crystal & system & method & Bader charge of the reacting Mo at the TS [e] & Bader charge of the reacting Cl at the TS [e] \\
\hline
Mo(110) whose terrace holds 3.6 Cl atoms per nm² & etch step *MoCl + *Cl → MoCl2(g) (the Mo is an adatom, and takes Cl from the terrace), 1.12 nm² surface cell & r²SCAN+rVV10 & 0.32 & -0.66 \\